Computed values

According to DFT (PBEsol), V₂SrO₄ (Cmcm) has a bulk modulus B_0 of 122 GPa. According to LAK, Sc3FeO6 (Cmc21) (remark: not the ground state) has a directional harmonic mean hole mass ⟨1/m_h*⟩⁻¹ of 1.786 m_0 and a highest spin magnetic moment among all atomic sites of 3.974 Bohr magnetons. At the DFT (PBEsol) level, Cs2MnF2I4 (I4/mmm) shows a heat of formation of -1.6 eV atom⁻¹. According to DFT (PBEsol), Sn₃AgAu₄Sr₂ (P-4m2) (-1% biaxial strain in the (001) plane) has an electronic DOS in a window of about ±0.2 eV centered on the Fermi energy of 0.372 states/eV per atom, a strain energy of 1.044 meV atom⁻¹ and a direction-averaged in-plane stress σ_ip (positive for tension) of -0.626 GPa. At the r2SCAN meta-GGA level, Fr2PdF6 (Fm-3m) shows a volume of 21 Å³/atom. At the DFT (PBEsol) level, Ta2PdSi2 (P4/mbm) shows a heat of formation of -0.5 eV atom⁻¹. At the BLYP level, Cs2SiS3 (C2/m) (remark: doubtful: it includes the strain energy of another functional's geometry) shows a heat of formation of -1.2 eV atom⁻¹. According to HSE06 hybrid DFT, NbTaO₅ (Pm) has a computed E_g of 3.1 eV. At the DFT (PBEsol) level, NiY₂O₄ (I4/mmm) (on the lattice of La2NiO4) shows a highest spin magnetic moment among all atomic sites of 1.192 Bohr magnetons. According to DFT (PBEsol), InSc₂N (R-3m) (+1% uniaxial strain along [0001]) has a volume of 17 Å³/atom. At the r2SCAN meta-GGA level, GaKBr₆ (P1) shows a modulus of rigidity (Hill average) of 2.57 GPa, a Hill-averaged Young's modulus of 6.84 GPa, a ν_H of 0.331, a polycrystalline P-wave velocity of 1.772 km/s and a v_t (polycrystal) of 0.890 km/s. According to DFT (PBEsol), Ni₄Co (R-3m) (-1.2% uniaxial strain along [0001]) has an average Poisson strain of 0.271 %.